Calculated properties

## Th2CoB10 [Pbam]
r2SCAN results
n(B 2p) per atom summed over filled states: 2.4
E_F-referenced center of mass of the occupied B 2p partial DOS: -5.34 eV